Calculated properties

[HISS] missing O atom with H added, near the boundary of amorphous HfO2 on amorphous In3GaZn2O8, 0.5 Å into the amorphous In3GaZn2O8 from interface 2 (remark: one site in one model; the glass itself may hold the carrier; the passivant doesn't stay bonded at the defect; includes a wider rearrangement of the stack; the same calculation in HSE06 missed its lab check): Fermi level above the amorphous In3GaZn2O8 VBM at which charge states +3 and +1 have equal formation energy = 3.15 eV
[ωB97X-D3(BJ)] gaseous RhH(C2H4)(NH2)Cp: electric dipole moment = 2.86 D
[PBEsol ΔSCF on r²SCAN+rVV10 geometries] non-crystalline InGaZnO4 carrying 6.9 OH per nm² of surface, F atom (in F6Mo; bonded to Mo, and to Zn of the surface) of reacted MoF6 (turned into F6MoO (with O from the slab, on In and Zn)), coverage 0.86 per nm² (remark: not checked against measurements; one small patch, and a learned potential made the glass; the surface is metastable, as it has a lower form; other products may be lower): F 1s BE shift (reference: F attached to Mo in MoF6 vapor) = -3.31 eV
[ωB97M-V/SMD//B3LYP-D4 with 12 explicit outer waters and a learned potential's vibrations] aqueous conversion of [Cu(C2H3N3)(OH)] (linear, singlet, ligand bound by 1 ring N, protonated at ring N) to [Cu(C2H2N3)(H2O)] (linear, singlet, ligand bound by 1 ring N), balanced by liquid water; ligand, in any protonation state: 1,2,4-triazole (remark: not checked against measurements; unsure by about 10 kJ/mol): standard Gibbs free energy change at 25 °C = 3.0 kJ/mol
[r²SCAN+rVV10//rev-vdW-DF2] the reaction RuO(CH2CHCH2)* → Ru(CH2CHCH2)* + O* on Ru(0001) (remark: this method puts whole depositions too far uphill): ΔE_rxn (species adsorbed separately) = -0.29 eV
[r²SCAN] monoclinic hafnium(IV) oxide [P2_1/c, No. 14], arsenic substitutional on hafnium (As_{Hf}), net spin 0 μB at charge +1 and 1 μB at charge 0 (remark: one charge is never the lowest (negative U); such values missed their lab check): E(q = +1, R_eq of q = 0) − E(q = +1, R_eq of q = +1) = 1.71 eV, S (q = +1, from the q = 0 geometry) = 44, effective phonon energy ħΩ in charge state +1, along the +1/0 configuration coordinate = 35 meV, E(q = 0, R_eq of q = +1) − E(q = 0, R_eq of q = 0) = 2.05 eV, S (q = 0, from the q = +1 geometry) = 71, effective phonon energy ħΩ in charge state 0, along the +1/0 configuration coordinate = 26 meV
[HSE] diamond cubic elemental silicon, beryllium at an interstitial site (Be_{i}), net spin 0 μB at charge +2 and 1 μB at charge +1: ε(+/2+) − E_v = 0.40 eV, E_c − ε(+/2+) = 0.73 eV
[PBEsol ΔSCF on r²SCAN geometries] rutile TiO2 [P42/mnm], F on O's site next to F on O's site, charge +2, atom: O with 3 Ti at 1.82 to 2.02 Å, 3.9 Å from the defect (remark: such values missed their lab check): O 1s core-level shift (CLS) referenced to the ideal bulk crystal = 0.26 eV
[HSE] β-Ga2O3 [C2/m], interstitial N, net spin 1 μB at charge 0 and 0 μB at charge -1, in a metastable form at charge -1: ε(-/0) − E_v = 3.78 eV, E_c − ε(-/0) = 0.43 eV
[r²SCAN] Rh [Fm-3m], in uniaxial strain normal to (100), lateral lattice held (remark: not checked against measurements; run without spin, though a magnetic state lies lower at the highest stress; approximate; only a few wavevectors were tested): true stress at the onset of the first instability (soft phonon mode) = 34.6 GPa, relative elongation ΔL/L_0 at the first loss of stability = 11.6 %
[ωB97M-V//ωB97X-D3(BJ)] gaseous TiH3(SH), name: trihydrido(sulfanyl)titanium: proportion of Ti 3d character in the extra electron's orbital in the optimised anion structure = 93 %, weight of the relaxed anion's excess-electron orbital outside the span of the occupied free-atom shells = 5 %, root-mean-square radius of the excess electron's orbital at the optimized anion geometry = 1.1 Å
[ωB97M-V//ωB97X-D3(BJ)] gas-phase dissociation TiEtCl2⁺ → TiEtCl⁺ + Cl (remark: not checked against measurements): reaction energy for dissociation at 0 K = 3.85 eV
[optB88-vdW//rev-vdW-DF2] reaction Ir(EtCp)(CO)2(g) + 1/2 H2O2(g) → Ir(s) + cyclo[C(CHCH3)CHCHCHCH](g) + 2 CO(g) + H2O(g) (remark: this method missed its lab check, putting depositions too far uphill): ΔE_rxn (electronic) = 0.59 eV, reaction Gibbs energy at 200 °C with all gaseous species at partial pressures of 1 bar = -1.41 eV, reaction Gibbs energy at 300 °C with all gaseous species at partial pressures of 1 bar = -1.78 eV, reaction Gibbs energy at 400 °C with all gaseous species at partial pressures of 1 bar = -2.15 eV
[HSE06 + Boltzmann transport with a constant relaxation time] YCI [C2/m, No. 12], r2SCAN structure, axes b < a < c (remark: the same calculation in r2SCAN missed its lab check on Hall coefficients for a constant mean free path; without dispersion, so weakly bound layers or chains may lie too far apart; so anisotropic that a polycrystal's value can lie far from the mean; numerically unsure, as it hardly conducts in one direction): ordinary R_H at 295 K (low-field limit, directional average, negative if electron-like) = 17.6 ×10⁻¹⁰ m³/C
[GGA-PBEsol] amorphous SiO2 surface carrying 4.1 × 10¹⁴ OH/cm², band of the O-H stretch of OH bonded to Si (2 modes per cell) at the reacting site before the step O-H* + SiMe3Cl → O-SiMe3* + HCl, 1.5 nm² cell (remark: not checked against measurements; one small patch, and a learned potential made the glass; rough, from few k-points): I_IR per cell (in-plane, x + y) = 100 km/mol
[rev-vdW-DF2] reaction CN* → C* + N* on Ru/Si-terminated CsCl-type RuSi(110) (remark: this method missed its lab check): forward barrier E_a,fwd, referenced to the adsorbed reactant = 2.17 eV
[PBEsol on r²SCAN geometries] indium mononitride (InN) [P6_3mc, No. 186], (0001) intrinsic stacking fault of type I1 with an Cu interstitial, charge +1 (remark: not checked against measurements): minimum segregation energy over sites in the planar fault, for the side of the polar fault on which the defect has the lower energy, negative if bound to the fault = -0.089 eV
[harmonic transition-state theory on RPBE//rev-vdW-DF2] CH3NCH* → CH2NCH* + H* on Hf/N-terminated HfN(100) (remark: the program warned about an electronic state): log10 of the rate constant of the forward reaction in s⁻¹ at 200 °C = -0.5, log10 of the rate constant of the forward reaction in s⁻¹ at 300 °C = 1.8, log10 of the rate constant of the forward reaction in s⁻¹ at 400 °C = 3.4, log₁₀(k_−1/s⁻¹), reverse step, per site with θ = 1 for each reacting adsorbate, T = 300 °C = 6.5
[RPBE//rev-vdW-DF2] SiF adsorbed on the Si-terminated C54-TiSi2(111) surface precovered with 8.8 Si atoms/nm², 1.36 nm² cell (remark: the same calculation in rev-vdW-DF2 missed its lab check on clean surfaces; an adsorbed state may be short-lived): adsorption energy difference from the bare surface (positive if weaker) = 0.28 eV
[r²SCAN+rVV10 with PBEsol's Born charges and ε∞] 8-formula-unit anatase TiO2 supercell with 6 Hf substituted for Ti, one quasi-random cell, stress-free, space group C2/m, the ideal anatase cell's axes a ≤ b, single domain at 0 K and fixed strain (remark: this method missed its lab check): secant permittivity along a between ±1 MV/cm = 21.3, electric-field-induced polarisation in the a direction at 1 MV/cm = 1.80 μC/cm², dielectric energy density under a field of 1 MV/cm applied along a = 0.90 J/cm³
[PBEsol on HSE06 geometries] HfO2 on SiO2/Si(110), Si dangling bond (backed by three Si, a centre of the Pb family) (charge +1; 1.1 Å into the Si from the Si/SiO2 interface at the channel's upper face; nearest its centre are Si at 0.0 Å, Si at 2.3 Å and Si at 2.3 Å) in a stack (remark: atoms' shifts narrowly missed their lab check; one small model of the interface): initial-state Si 2p XPS shift produced by the defect at a single atomic site 0.0 Å from its center = 1.11 eV, defect-induced initial-state Si 2p binding-energy shift averaged over 3 atoms 2.3 Å from the defect center = 0.48 eV, initial-state Si 2p XPS shift produced by the defect at a single atomic site 3.2 Å from its center = 0.45 eV, initial-state O 1s XPS shift produced by the defect at a single atomic site 3.2 Å from its center = 0.33 eV, initial-state O 1s XPS shift produced by the defect at a single atomic site 3.3 Å from its center = 0.33 eV, defect-induced initial-state Si 2p binding-energy shift averaged over 2 atoms 3.6 Å from the defect center = 0.34 eV
[HSE06 on r²SCAN geometries] a-GaZnO (Ga:Zn = 5:1), O atom (neighbours Ga at 1.86 Å (which has 3 O), Ga at 1.86 Å (5 O), Ga at 2.00 Å (6 O); 2.69 Å from the defect) at an O vacancy (charge +1; the missing O was bonded to 3 Ga; nearest metals Ga at 1.7 Å, Ga at 1.9 Å, Ga at 2.1 Å, Ga at 2.8 Å and Zn at 3.1 Å) (remark: not checked against measurements; a learned potential made the glass; this form is never the stable one in HSE06): isotropic ¹⁷O hyperfine constant a_iso = -53.7 MHz, principal ¹⁷O hyperfine coupling constant of smallest magnitude = -46.7 MHz, intermediate-magnitude principal value of the ¹⁷O hyperfine tensor = -47.1 MHz, largest-magnitude principal component of the oxygen-17 hyperfine interaction = -67.3 MHz
[HSE06 on r²SCAN+rVV10 geometries] polar o-Hf0.5Zr0.5O2 with 6.25% of the cations replaced by Si, (111) film at -1% biaxial strain, one quasi-random Hf15Zr15Si2O64 cell, uniform polarization reversal with oxygen crossing the cation planes, through Pbcm (remark: not checked against measurements): ferroelectric switching barrier = 201.3 meV per formula unit
[r²SCAN + Boltzmann transport with a constant mean free path] chromium tetraboride (CrB4) [Immm, No. 71], r2SCAN structure, axes a < b < c (remark: not checked against measurements; the lattice has imaginary phonons at 295 K in one or more functionals): transverse orbital magnetoresistance Δρ/ρ at Bλ = 100 T nm (averaged over three axes) = 1.7 %, transverse orbital magnetoresistance Δρ/ρ at Bλ = 1000 T nm (averaged over three axes) = 59 %, three-axis-averaged longitudinal orbital magnetoresistance at Bλ = 100 T·nm = 0.89 %, three-axis-averaged longitudinal orbital magnetoresistance at Bλ = 1000 T·nm = 18 %